Calculated properties

formula  space group  system  theory  remark  theoretical band gap [eV]
Be4ZrTi  Immm  -1% biaxial strain in the (001) plane  HISS  -  0.00
ZrSnO4  I-4m2, #119  -  HSE06 hybrid DFT  -  4.97
Cd5Cu  Pmmm, #47  with the lattice vectors of Ag5Cu  HSE06 hybrid DFT  -  0.00
RbAu3Te2  P-3m1  -  HSE06 hybrid DFT  doubtful: two programs disagree under PBEsol  2.35